When zirconium copper silicide (ZrCuSi₂) (P4/nmm) is calculated with DFT (r2SCAN), the density of states within about 0.4 eV of the Fermi level is 0.339 states/eV per atom.
We ran DFT (r2SCAN) on the neutral Mn vacancy (VMn) (site 1 of 4) in manganese silicide (Mn₁₃Si₃) (Pm-3m) (32-atom cell) (remark: doubtful) and found that its density of states within about 0.4 eV of the Fermi level is 0.720 states/eV per atom, its spin polarisation near the Fermi level is 28.68 %, its net spin moment of the cell is 9.999 μB and its largest spin moment on one atom is 3.092 μB.